Simulation summary

According to a mean-field microkinetic model on rev-vdW-DF2 (worse than guessing on published processes), Ni thermal ALD on the Ni(111) surface with alternating Ni(dmap)2 and HCHO pulses, Ni(dmap)2 first (doses: 10 Pa for 2 s then 100 Pa for 10 s, with 5 s purges, dmap: 1-dimethylamino-2-propoxide) (remark: this model missed its lab check; may miss an oxide, with no Hubbard U; the model has no sink for the precursor's carbon, so any that stays limits growth; no growth of Ni, with solid C favoured; that may be false, as this functional puts deposition too far uphill) has a net areal density of Ni atoms added per cycle at 100 °C of 0.00 atoms/nm².

According to a mean-field microkinetic model on RPBE//rev-vdW-DF2 (worse than guessing on published processes), thermal atomic layer deposition of NiSi on the Ni/Si-terminated NiSi(010) surface (axes b < a < c) using NiCl2, followed by SiHCl3 and then H2 (doses: 10 Pa for 2 s then 100 Pa for 10 s then 100 Pa for 10 s, with 5 s purges) (remark: this model missed its lab check; growth may be false or begin too cold, as the functionals may put it too far downhill; growth from the precursor alone may be false; saturation is unsure, as dense layers rebuild the surface; self-limited growth, off the film's composition) has a net areal density of Ni atoms added per cycle at 100 °C of 0.22 atoms/nm², a net areal density of Si atoms added per cycle at 100 °C of 0.00 atoms/nm², a net areal density of Ni atoms added per cycle at 200 °C of 0.44 atoms/nm², a net areal density of Si atoms added per cycle at 200 °C of 0.17 atoms/nm², a net areal density of Ni atoms added per cycle at 300 °C of 2.6 atoms/nm² and a net areal density of Si atoms added per cycle at 300 °C of 1.0 atoms/nm².